First-principles data

## a-SiO₂ with an OH site density of 4.1 sites/nm², tetrakis(tert-butoxo)hafnium adsorbed on a full inhibitor layer of butylphosphonic acid (bound by BuPO3H2 + OH* → PC4H10O3* + H2O; 3.4 per nm²), less one molecule per cell,, 1.45 nm² supercell
transition-state theory on optB88-vdW//r²SCAN+rVV10 results
remark: not checked against measurements; one patch of a glass that a learned potential made; the slab has a lower form; with estimated vibrations
log10 of the rate coefficient for molecular desorption in s⁻¹ at 150 °C: 5.9
log10 of the rate coefficient for molecular desorption in s⁻¹ at 250 °C: 9.6
log10 of the rate coefficient for molecular desorption in s⁻¹ at 350 °C: 12.1